Computed values

| compound | space group | method | remark | result |
|---|---|---|---|---|
| Co3Ni4Pt(201) surface | #123 | r²SCAN | - | surface energy 2.03 J/m2 |
| TiVF6 | #225 | r²SCAN | - | formation energy -3.51 eV/atom |
| La3Hf4N3 | #143 | r²SCAN | - | formation energy -1.14 eV/atom |
| LuSbO4 | #13 | r²SCAN | - | electronic permittivity by r2SCAN 3.99 |
| In2Ga4O9 | #165 | r²SCAN | - | net magnetic moment 0.00 μB/atom |
| LiCuO2 | #227 | HSE | - | volume 8.5 Å³/atom |
| TiW7 | #123 | derived from r2SCAN and from the RPA on formation and cohesion (on r2SCAN's orbitals) | - | disagreement between the RPA's formation energy and the functional's 0.03 eV per atom |
| PtWCl6 | #2 | r2SCAN+rVV10 | - | formation energy -0.84 eV/atom |
| Ti2CrGa5 | #123 | r²SCAN | - | largest atomic moment 2.72 μB; magnetisation 0.00 T; size of the spin polarisation at Fermi level 0.00 %; lead of parallel spins over the best other order -32 meV per magnetic atom |
| LiScGeS4 | #63 | the Wannier-Mott model (on r2SCAN's masses and permittivity) | by the Wannier-Mott model | calculated binding energy of the exciton that the optical gap counts 0.12 eV |
| CsLiMnS2 | #119 | HSE | - | largest atomic moment 4.26 μB; magnetisation 0.00 T; lead of parallel spins over the best other order -80 meV per magnetic atom |
| Ca2PbSnTeSe3 | #47 | r2SCAN+rVV10 | - | volume 28.5 Å³/atom |